crystal & space group & method & result \\
\hline
Ca$_{6}$PtAg$_{5}$ & Cmmm & DFT (r2SCAN) & density 5.58 g/cm³; energy above competing phases 32 meV/atom; cohesive energy 3.11 eV/atom; states at Fermi level 0.71 per eV per atom \\
ZnIn$_{2}$SnO$_{6}$ & R3 & DFT (r2SCAN) & density 7.02 g/cm³; energy above competing phases 40 meV/atom; cohesive energy 4.43 eV/atom \\
Zr$_{3}$CdC$_{2}$ & P6$_{3}$/mmc & DFT (r2SCAN) & bulk modulus 133 GPa \\
GdMg$_{2}$Au & Cmcm & DFT (r2SCAN) & density 7.25 g/cm³; energy above competing phases 4 meV/atom; cohesive energy 3.24 eV/atom; states at Fermi level 0.58 per eV per atom \\